{"compound": "zinc-blende ZnS", "system": "v_Zn–v_S pair, charge -2, atom: S with 3 Zn at 2.26 Å, 2.2 Å from the defect", "method": "r²SCAN ΔSCF", "remark": "such values missed their lab check, which had only other elements", "EB(S 2p) − EB(S 2p, perfect crystal) [eV]": -1.56, "S 2p BE shift due to initial-state effects, relative to the perfect lattice [eV]": -1.61, "screening contribution to the S 2p binding-energy shift with respect to the pristine crystal [eV]": 0.05}
{"compound": "2H-MoS2", "space_group": "P63/mmc", "system": "Ti on Mo's site next to interstitial H, 2H polytype, at the measured lattice, charge -1, atom: S with 1 H at 1.36 Å, 2 Mo at 2.38 Å and 1 Ti at 2.39 Å, 1.4 Å from the defect", "method": "HSE06 ΔSCF on r²SCAN geometries", "remark": "such values missed their lab check, which had only other elements", "EB(S 2p) − EB(S 2p, perfect crystal) [eV]": 0.97}